DFT results

Calculations on rock-salt AgCl (Fm-3m) (-0.8% uniaxial strain along [001]) with MACE-MPA-0 (machine-learned potential) yield an energy relative to the unstrained cell of 0.045 meV/atom and a uniaxial stress, positive in tension of -0.083 GPa.
With PET-OMAD-S (machine-learned potential), we obtain for trigonal magnesium zinc oxide (Mg₂ZnO₃) (P3̄m1) (ε = +2% along [0001], all other strain components zero) an energy relative to the unstrained cell of 3.867 meV/atom and a uniaxial stress, positive in tension of 6.388 GPa.